{"compound": "A-type lanthanum oxide", "system": "Al replacing La adjacent to F replacing O, charge 0, spin 1/2, on the O site with 6 La at a mean 2.73 Å, about C1 symmetry, nucleus: La with 7 O at 2.41 to 2.97 Å, 3.76 Å from the atom with the most spin", "method": "HSE06 hybrid DFT", "remark": "the cell is far too small for this state; the isotropic part lacks core polarization", "isotropic ¹³⁹La hyperfine coupling a [MHz]": 22.1, "axial ¹³⁹La hyperfine coupling b (A∥ = a + 2b) [MHz]": 9.04}
{"compound": "HfO2", "space_group": "Pca21", "system": "La on Hf's site next to Ta on Hf's site, charge -3, spin 1/2, about C1 symmetry, nucleus: La with 8 O at 2.23 to 2.57 Å, part of the defect, 3.59 Å from the atom with the most spin", "method": "r2SCAN on HSE06 geometries", "remark": "hardly checked against measurements for such a metal; the electron may be partly the host's own; the isotropic part lacks core polarization", "isotropic ¹³⁹La hyperfine coupling a [MHz]": -0.04, "axial ¹³⁹La hyperfine coupling b (A∥ = a + 2b) [MHz]": 0.55}
{"compound": "zircon-type hafnium silicate", "system": "La replacing Hf adjacent to interstitial H, charge +1, spin 1/2, about C1 symmetry, nucleus: La with 8 O at 2.24 to 2.50 Å and 1 H at 2.64 Å, part of the defect, 4.79 Å from the atom with the most spin", "method": "r2SCAN on HSE06 geometries", "remark": "the defect's images may have set the spin's place; the isotropic part lacks core polarization", "isotropic ¹³⁹La hyperfine coupling a [MHz]": 21.7, "axial ¹³⁹La hyperfine coupling b (A∥ = a + 2b) [MHz]": 11.5}